Within r²SCAN+rVV10, a free-standing (011) film of 12 cation layers cut from non-polar orthorhombic (Pbcn) ZrO2 (indexed on a 5.0 × 5.6 × 5.2 Å cell, bare) (remark: not checked against measurements; the Pbcn crystal isn't quite a minimum; it may have no barrier to the lower form; only metastable) is found to have an in-plane surface stress τ in the direction of the 5.03 Å cell vector (positive in tension) of 0.59 N/m, a surface stress ⊥ 5.03 Å cell edge (+ tensile, − compressive) of -0.89 N/m and a magnitude of the shear component of the surface stress along the 5.03 Å axis of 0.29 N/m.